Simulation summary

[DFT (PBEsol)] monoclinic P21/c HfO2 with 6.25% cation-site Ba doping and 3.12% of O sites vacant for charge compensation, 0% biaxial strain relative to the polar phase's (111) plane, lowest-energy orientation for this phase, one Hf30Ba2O62 SQS cell (remark: not checked against measurements; the monoclinic phase is strongly distorted): shortest edge of the pseudocubic cell = 5.078 Å, middle edge of the pseudocubic cell = 5.182 Å, longest edge of the pseudocubic cell = 5.394 Å
[r²SCAN+rVV10] polar Pca2₁ HfO2 containing In on 6.25% of cation sites together with compensating O-site vacancies on 1.56% of O sites, -2% biaxial strain relative to the polar phase's (111) plane, lowest-energy orientation for this phase, one Hf30In2O63 SQS cell (remark: not checked against measurements): shortest edge of the pseudocubic cell = 5.002 Å, middle edge of the pseudocubic cell = 5.023 Å, longest edge of the pseudocubic cell = 5.194 Å
[DFT (PBEsol)] non-polar orthorhombic (Pbcn) HfO2 with Ca on 6.25% of the cation sites and Ta on 12.5% of the cation sites, stress-free, one quasi-random Hf26Ta4Ca2O64 cell (remark: not checked against measurements): shortest edge of the pseudocubic cell = 4.907 Å, middle edge of the pseudocubic cell = 5.201 Å, longest edge of the pseudocubic cell = 5.697 Å
[DFT-LDA] Pca2₁ ZrO2, lattice-matched to the polar phase's (011) plane under +3% biaxial strain, in its own preferred orientation by energy (remark: not checked against measurements): shortest edge of the pseudocubic cell = 5.023 Å, middle edge of the pseudocubic cell = 5.057 Å, longest edge of the pseudocubic cell = 5.370 Å
[r²SCAN+rVV10] lutetium-doped Hf0.5Zr0.5O2, antipolar orthorhombic phase (Pbca), 6.25% of cation sites doped, 1.56% of oxygen sites vacant as compensation, -2% biaxial strain relative to the polar phase's (111) plane, lowest-energy orientation for this phase, one Hf15Zr15Lu2O63 SQS cell (remark: not checked against measurements): shortest edge of the pseudocubic cell = 4.988 Å, middle edge of the pseudocubic cell = 5.056 Å, longest edge of the pseudocubic cell = 5.207 Å
[DFT-LDA] polar Pca2₁ Hf0.5Zr0.5O2 containing Sc on 12.5% of cation sites together with compensating O-site vacancies on 3.12% of O sites, -2% biaxial strain relative to the polar phase's (111) plane, lowest-energy orientation for this phase, one Hf14Zr14Sc4O62 SQS cell (remark: not checked against measurements; the best-oriented polar phase is strongly distorted): shortest edge of the pseudocubic cell = 4.994 Å, middle edge of the pseudocubic cell = 5.017 Å, longest edge of the pseudocubic cell = 5.093 Å
[r2SCAN meta-GGA] tetragonal Hf0.5Zr0.5O2:Mg,W (P42/nmc, 6.25% Mg and 6.25% W relative to all cations), 0 GPa, Hf14Zr14Mg2W2O64 quasirandom supercell, single configuration (remark: not checked against measurements; the tetragonal cell is distorted, and is tetragonal only on average): shortest edge of the pseudocubic cell = 5.067 Å, middle edge of the pseudocubic cell = 5.073 Å, longest edge of the pseudocubic cell = 5.273 Å
[r2SCAN meta-GGA] Y-Ta co-doped Pbcn Hf0.5Zr0.5O2 (6.25 cat.% Y, 6.25 cat.% Ta), -2% biaxial strain relative to the polar phase's (001) plane, lowest-energy orientation for this phase, one Hf14Zr14Y2Ta2O64 SQS cell (remark: not checked against measurements): shortest edge of the pseudocubic cell = 4.960 Å, middle edge of the pseudocubic cell = 5.167 Å, longest edge of the pseudocubic cell = 5.760 Å
[HSE06 hybrid DFT] monoclinic P21/c HfO2 with 18.8% cation-site Tb doping and 4.69% of O sites vacant for charge compensation, 0 GPa, Hf26Tb6O61 quasirandom supercell, single configuration (remark: not checked against measurements): shortest edge of the pseudocubic cell = 5.208 Å, middle edge of the pseudocubic cell = 5.215 Å, longest edge of the pseudocubic cell = 5.347 Å
[DFT (PBEsol)] non-polar orthorhombic (Pbcn) HfO2 with Be on 3.12% of the cation sites and compensating vacancies on 1.56% of the O sites, clamped to the polar phase's (001) plane at 0% biaxial strain, in its own lowest orientation, one quasi-random Hf31BeO63 cell (remark: not checked against measurements): shortest edge of the pseudocubic cell = 5.033 Å, middle edge of the pseudocubic cell = 5.229 Å, longest edge of the pseudocubic cell = 5.584 Å
[DFT-LDA] tetragonal ZrO2:Y,Mo (P42/nmc, 6.25% Y and 3.12% Mo relative to all cations), 0 GPa, Zr29Y2MoO64 quasirandom supercell, single configuration (remark: not checked against measurements): shortest edge of the pseudocubic cell = 5.052 Å, middle edge of the pseudocubic cell = 5.052 Å, longest edge of the pseudocubic cell = 5.108 Å
[r²SCAN+rVV10] europium-doped HfO2, antipolar orthorhombic phase (Pbca), 18.8% of cation sites doped, 4.69% of oxygen sites vacant as compensation, 0 GPa, Hf26Eu6O61 quasirandom supercell, single configuration (remark: not checked against measurements; a more distorted form of the stress-free antipolar phase is lower): shortest edge of the pseudocubic cell = 5.103 Å, middle edge of the pseudocubic cell = 5.141 Å, longest edge of the pseudocubic cell = 5.239 Å
[r2SCAN meta-GGA] Cr-doped Pbcn HfO2 (12.5 cat.% Cr) with compensating O vacancies on 3.12% of O sites, 0 GPa, Hf28Cr4O62 quasirandom supercell, single configuration (remark: not checked against measurements): shortest edge of the pseudocubic cell = 4.892 Å, middle edge of the pseudocubic cell = 5.198 Å, longest edge of the pseudocubic cell = 5.664 Å
[DFT (PBEsol)] tetragonal (P42/nmc) HfO2 with Ba on 3.12% of the cation sites and Mo on 3.12% of the cation sites, stress-free, one quasi-random Hf30BaMoO64 cell (remark: not checked against measurements): shortest edge of the pseudocubic cell = 5.077 Å, middle edge of the pseudocubic cell = 5.086 Å, longest edge of the pseudocubic cell = 5.213 Å
[r²SCAN+rVV10] aluminum and molybdenum co-doped HfO2, antipolar orthorhombic phase (Pbca), at 12.5% and 6.25% of cation sites, respectively, 0 GPa, Hf26Al4Mo2O64 quasirandom supercell, single configuration (remark: not checked against measurements): shortest edge of the pseudocubic cell = 4.948 Å, middle edge of the pseudocubic cell = 5.004 Å, longest edge of the pseudocubic cell = 5.172 Å
[DFT (PBEsol)] gallium and vanadium co-doped ZrO2, monoclinic P21/c polymorph, 9.38% and 9.38% of cation sites respectively, 0 GPa, Zr26Ga3V3O64 quasirandom supercell, single configuration (remark: not checked against measurements): shortest edge of the pseudocubic cell = 5.091 Å, middle edge of the pseudocubic cell = 5.104 Å, longest edge of the pseudocubic cell = 5.343 Å
[DFT (PBEsol)] gallium-doped ZrO2, antipolar orthorhombic phase (Pbca), 12.5% of cation sites doped, 3.12% of oxygen sites vacant as compensation, -2% biaxial strain relative to the polar phase's (111) plane, lowest-energy orientation for this phase, one Zr28Ga4O62 SQS cell (remark: not checked against measurements): shortest edge of the pseudocubic cell = 4.990 Å, middle edge of the pseudocubic cell = 5.039 Å, longest edge of the pseudocubic cell = 5.190 Å
[r²SCAN+rVV10] t-ZrO2:Ca (P42/nmc) with 6.25% Ca on the cation sublattice and 3.12% charge-compensating V_O on the O sublattice, 0% biaxial strain relative to the polar phase's (001) plane, lowest-energy orientation for this phase, one Zr30Ca2O62 SQS cell (remark: not checked against measurements; the tetragonal cell is distorted, and is tetragonal only on average): shortest edge of the pseudocubic cell = 5.091 Å, middle edge of the pseudocubic cell = 5.137 Å, longest edge of the pseudocubic cell = 5.221 Å
[r²SCAN+rVV10] lanthanum-doped ZrO2, antipolar orthorhombic phase (Pbca), 6.25% of cation sites doped, 1.56% of oxygen sites vacant as compensation, +1% biaxial strain relative to the polar phase's (001) plane, lowest-energy orientation for this phase, one Zr30La2O63 SQS cell (remark: not checked against measurements): shortest edge of the pseudocubic cell = 5.028 Å, middle edge of the pseudocubic cell = 5.137 Å, longest edge of the pseudocubic cell = 5.353 Å
[r²SCAN+rVV10] polar Pca2₁ ZrO2 containing Er on 6.25% of cation sites together with compensating O-site vacancies on 1.56% of O sites, +2% biaxial strain relative to the polar phase's (001) plane, lowest-energy orientation for this phase, one Zr30Er2O63 SQS cell (remark: not checked against measurements): shortest edge of the pseudocubic cell = 5.016 Å, middle edge of the pseudocubic cell = 5.177 Å, longest edge of the pseudocubic cell = 5.385 Å
[DFT (PBEsol)] Pbca Hf0.5Zr0.5O2 with 6.25% La cation-site substitution, 1.56% compensating O-site vacancies and 3.12% uncompensated O-site vacancies, 0 GPa, Hf15Zr15La2O61 quasirandom supercell, single configuration (remark: not checked against measurements): shortest edge of the pseudocubic cell = 5.022 Å, middle edge of the pseudocubic cell = 5.087 Å, longest edge of the pseudocubic cell = 5.256 Å
[r2SCAN meta-GGA] non-polar orthorhombic (Pbcn) Hf0.5Zr0.5O2 with La on 6.25% of the cation sites and H on 3.12% of the anion sites, stress-free, one quasi-random Hf15Zr15La2O62H2 cell (remark: not checked against measurements): shortest edge of the pseudocubic cell = 5.002 Å, middle edge of the pseudocubic cell = 5.238 Å, longest edge of the pseudocubic cell = 5.719 Å
[DFT (PBEsol)] antipolar orthorhombic (Pbca) ZrO2 with Sc on 6.25% of the cation sites and Mo on 3.12% of the cation sites, stress-free, one quasi-random Zr29Sc2MoO64 cell (remark: not checked against measurements): shortest edge of the pseudocubic cell = 5.010 Å, middle edge of the pseudocubic cell = 5.064 Å, longest edge of the pseudocubic cell = 5.237 Å
[r2SCAN meta-GGA] tetragonal HfO2:Sr,Nb (P42/nmc, 6.25% Sr and 12.5% Nb relative to all cations), 0 GPa, Hf26Nb4Sr2O64 quasirandom supercell, single configuration (remark: not checked against measurements; the tetragonal cell is distorted, and is tetragonal only on average): shortest edge of the pseudocubic cell = 5.080 Å, middle edge of the pseudocubic cell = 5.106 Å, longest edge of the pseudocubic cell = 5.327 Å